When N(CH₃)₂/Ni₂Al₃(101̄1) adlayer system with Al termination (cell cross-section 1.21 nm^2) is calculated with optB88-vdW//rev-vdW-DF2 (remark: not checked against measurements), the Ē_f per adsorbate (θ = 5.8 nm⁻², zero of energy: CH₄(g), NH₃(g), H₂(g)) is 1.07 eV.